Crystal & Case & Theory & Remark & Result \\
\hline
Nb(110) + 3.3 F nm⁻² (terrace) & etch step *NbOF + *F → NbOF2(g) (the Nb is an adatom, and takes F from the terrace), 1.23 nm^2 surface supercell & RPBE//r2SCAN+rVV10 & not checked against measurements; its electronic state is in doubt; the open-shell product is less sure; the product is barely a minimum & desorption energy of the product molecule 2.61 eV \\
OH-covered amorphous SiO$_2$ (4.1 nm⁻²) & etch step (*O)2SiF(OH) + HF(g) + HF(g) → (*O)SiF2(OH) + *OH + HF(g) (HF breaking the Si-O back bond, with a second HF as the proton's relay), initial bond lengths at one Si site: Si–F 1.59 Å, Si–O 1.59, 1.61, 1.63 Å, cell area 1.45 nm² & HSE06-D3(BJ)//r2SCAN+rVV10 & not checked against measurements; a better way to the gas may need less; one patch of a glass that a learned potential made; one site of one small amorphous model; the reference surface relaxed to a lower form; the surface is metastable, as it has a lower form & desorption energy of the product molecule 0.66 eV \\
GaAs(110), with one OH on each top Ga and one H on each top As & etch step *Ga + *AsH2 + HCl(g) → *Ga-Cl + AsH3(g) (HCl turning AsH2 into AsH3; once the site has reacted with 1 HCl), 1.35 nm^2 surface supercell & ωB97M-V//r2SCAN+rVV10 & not checked against measurements; a better way to the gas may need less; a surface atom is also pulled from its site; the surface is metastable, as it has a lower form & desorption energy of the product molecule 0.11 eV \\
hydroxylated (0001) surface of α-Al$_2$O$_3$ with a bridging OH density of 15.3 nm⁻² & reaction O-H* + ZrCp(NMe2)3 → O-Zr(C5H5)(NMe2)2* + HNMe2 (first ligand exchange), periodic surface cell, 1.37 nm² & ωB97M-V//r2SCAN+rVV10 & not checked against measurements; includes a rearrangement after desorption & desorption energy E$_{des}$ (gaseous product) -0.38 eV \\
H-covered InP(001)-2×2 & reaction Ga(C2H5)3(g) + H* → Ga(C2H5)2* + C2H6(g) (exchange with a surface group; the molecule's C atom bonds to the surface group's H atom, and the rest of the molecule stays on the surface) at a surface P atom, one hydrogen bonded to each dimer, in-plane cell area 1.39 nm² & ωB97M-V//r2SCAN+rVV10 & not checked against measurements; includes a rearrangement after desorption & desorption energy E$_{des}$ (gaseous product) -0.05 eV \\
Si(100) 2×1 with both atoms of every dimer bearing one H & etch step (*Si)SiCl3 + HCl(g) → *SiH + SiCl4(g) (HCl breaking the last Si-Si back bond; once the site has reacted with 2 HCl), 1.18 nm^2 surface supercell & HSE06-D3(BJ)//r2SCAN+rVV10 & not checked against measurements; includes a rearrangement after desorption; other bonds change too & desorption energy of the product molecule -1.16 eV \\
W(110) + 3.5 Br nm⁻² (terrace) & etch step *WBr3 + *Br → WBr4(g) (the W is an adatom, and takes Br from the terrace), 1.13 nm^2 surface supercell & rev-vdW-DF2//r2SCAN+rVV10 & not checked against measurements; the open-shell product is less sure & desorption energy of the gaseous product from its lowest adsorbed form found 5.69 eV \\
Ge(100)-2×1 with the dangling bond of every dimer atom saturated by one H & etch step (*Ge)GeF3 + HCl(g) → *GeH + GeClF3(g) (HCl breaking the last Ge-Ge back bond; once the site has reacted with 2 HF), supercell cross-section 1.28 nm² & HSE06-D3(BJ)//r2SCAN+rVV10 with a ωB97M-V cluster correction & not checked against measurements; a better way to the gas may need less; may include the relief of strain in an etched pit; other bonds change too & desorption energy E$_{des}$ of the volatile product 0.43 eV \\
Ir(111) + 3.9 F nm⁻² (terrace) & etch step *IrF + *F → IrF2(g) (the Ir is an adatom, and takes F from the terrace), 1.02 nm^2 surface supercell & RPBE//r2SCAN+rVV10 & not checked against measurements; the open-shell product is less sure; the product is barely a minimum & desorption energy of the product molecule 2.48 eV \\
AlN(10-10), with one NH2 on each top Al and one H on each top N & reaction N-H* + GaMe3 → N-GaMe2* + CH4 (first ligand exchange), 0.93 nm² cell & RPBE//r2SCAN+rVV10 & not checked against measurements; includes a rearrangement after desorption & desorption energy of the gaseous byproduct -0.28 eV \\
otherwise H-covered GaN(0001), with one Mg atom in the nearest like top site that isn't bonded to the site & reaction CH3* + H* → CH4(g) (recombinative desorption) at two neighbouring top atoms (Ga-CH3 and Ga-H), H on three top atoms in four, 1.05 nm² cell & r2SCAN+rVV10 & not checked against measurements; the surface rearranged as it relaxed & desorption energy E$_{des}$ (gaseous product) 0.32 eV \\
(0001)-oriented β-Si$_3$N$_4$ covered by OH and NH species at respective areal densities of 6.0 and 6.0 per nm² & etch step (*N)2(*NH)SiF + HF(g) + HF(g) → (*N)(*NH)SiF2 + *NH + HF(g) (HF breaking the Si-N back bond (to *N), with a second HF as the proton's relay), supercell cross-section 1.50 nm² & RPBE//r2SCAN+rVV10 & not checked against measurements; a better way to the gas may need less; the surface is metastable, as it has a lower form & desorption energy E$_{des}$ of the volatile product 0.04 eV \\
Cl-terminated Si$_{0.5}$Ge$_{0.5}$(100)-(2×1) with one Cl per dimer atom & etch step (*Ge)SiCl3 + *Ge-Cl → *Ge-*Ge + SiCl4(g), where the two that stay were already bonded before the step (SiCl4 leaving, with a neighbour's Cl; once the site has reacted with 2 HCl), surface Si with pre-reaction bonds to Cl of 2.03, 2.03 and 2.04 Å and to Ge of 2.43 Å, of which the 2.43 Å one breaks, lateral cell area 1.22 nm² & RPBE//r2SCAN+rVV10 & r2SCAN+rVV10 missed its lab check on desorption; a better way to the gas may need less; includes the strain of a crowded layer; may include the relief of strain in an etched pit; one random arrangement of the alloy & desorption energy E$_{des}$ of the volatile product -0.24 eV \\
Mo(110) + 0.9 F nm⁻² (terrace) & etch step *MoF3 + *F → MoF4(g) (the Mo is an adatom, and takes F from the terrace), 1.12 nm^2 surface supercell & rev-vdW-DF2//r2SCAN+rVV10 & not checked against measurements; a structure isn't fully relaxed; the open-shell product is less sure & desorption energy of the gaseous product from its lowest adsorbed form found 4.32 eV \\
hydroxylated monoclinic ZrO2(001), with 7.5 bridging OH per nm² & reaction O-H* + HfCp(NMe2)3 → O-Hf(C5H5)(NMe2)2* + HNMe2 (first ligand exchange), slab area 1.07 nm² per cell & rev-vdW-DF2//r2SCAN+rVV10 & not checked against measurements; includes a rearrangement after desorption & desorption energy of the gaseous byproduct -0.18 eV \\
NiAl(110) surface carrying 1.1 F atoms per nm² on its terrace & etch step *Ni + *F → NiF(g) (the Ni is an adatom, and takes F from the terrace), 0.92 nm^2 surface supercell & r2SCAN+rVV10 & not checked against measurements; the open-shell product is less sure & desorption energy of the product molecule 3.90 eV; desorption energy of the gaseous product from its lowest adsorbed form found 4.07 eV \\
Rh(111) + 6.0 Cl nm⁻² (terrace) & etch step *RhCl2 + *Cl → RhCl3(g) (the Rh is an adatom, and takes Cl from the terrace), 0.99 nm^2 surface supercell & rev-vdW-DF2//r2SCAN+rVV10 & not checked against measurements; its electronic state is in doubt; r2SCAN+rVV10's magnetism here may be an artefact; the open-shell product is less sure & desorption energy of the product molecule 3.61 eV; desorption energy of the gaseous product from its lowest adsorbed form found 3.68 eV \\
GaN(10$\bar{1}$0) passivated with a single OH on every outermost Ga and a single H on every outermost N & etch step *Ga + *NH2 + HF(g) → *Ga-F + NH3(g) (HF turning NH2 into NH3; once the site has reacted with 1 HF), supercell cross-section 0.99 nm² & r2SCAN+rVV10 & not checked against measurements; a better way to the gas may need less & desorption energy E$_{des}$ of the volatile product 0.64 eV \\
(10$\bar{1}$4)-oriented NiCl$_2$ surface & ligand transfer Cl* + Si(CH3)3(NMe2) → NMe2* + SiCl(CH3)3, which hands NMe2 to a top Ni atom (originally bonded to 5 Cl), 1.44 nm^2 surface supercell & rev-vdW-DF2//r2SCAN+rVV10 & not checked against measurements; includes a rearrangement after desorption; its electronic state is in doubt & desorption energy of the product molecule -0.21 eV \\
hydroxylated monoclinic HfO$_2$($\bar{1}$11) with 2.3×10¹⁴ cm⁻² terminal and 2.3×10¹⁴ cm⁻² bridging OH groups & reaction O-H* + Hf(NMe2)4 → O-Hf(NMe2)3* + HNMe2 (first ligand exchange), periodic surface cell, 1.31 nm² & RPBE//r2SCAN+rVV10 & not checked against measurements; includes a rearrangement after desorption & desorption energy E$_{des}$ (gaseous product) -1.37 eV \\
Ti(0001) + 5.1 Cl nm⁻² (terrace) & etch step *TiCl2 + *Cl → TiCl3(g) (the Ti is an adatom, and takes Cl from the terrace), 1.19 nm^2 surface supercell & rev-vdW-DF2//r2SCAN+rVV10 & not checked against measurements; its electronic state is in doubt; r2SCAN+rVV10's magnetism here may be an artefact; the open-shell product is less sure; the product is barely a minimum & desorption energy of the product molecule 4.74 eV \\
Re(0001) with 3.8 Cl per nm² on its terrace & etch step *ReCl3 + *Cl → ReCl4(g) (the Re is an adatom, and takes Cl from the terrace), 1.05 nm² cell & rev-vdW-DF2//r2SCAN+rVV10 & not checked against measurements; the open-shell product is less sure; the path was followed in a higher electronic state & desorption energy of the product molecule 5.05 eV \\
hydroxylated wurtzite ZnO(10-10), with 3.0 terminal OH, 3.0 bridging OH and 3.0 H2O per nm² & reaction O-H* + Hf(NEtMe)4 → O-Hf(NEtMe)3* + HNEtMe (first ligand exchange), periodic surface cell, 1.34 nm² & HSE06-D3(BJ)//r2SCAN+rVV10 & not checked against measurements; includes a rearrangement after desorption & desorption energy E$_{des}$ (gaseous product) -0.31 eV \\
otherwise H-terminated 4H-SiC(0001) with bilayer steps & reaction SiH2Cl* + H* → SiH2* + HCl(g) (elimination from an adsorbed fragment; the group's Cl leaves with the other site's H, and its Si atom bonds to that site) at an atom of a step's edge and a top atom bonded to it (C-SiH2Cl and Si-H), periodic surface cell, 2.62 nm² & RPBE//r2SCAN+rVV10 & not checked against measurements & desorption energy E$_{des}$ (gaseous product) 0.02 eV \\